Computed values

Crystal  Symmetry  Method  Calculated band-gap energy [eV]
monoclinic ScGaO3  Cm  PBE+rVV10L  2.74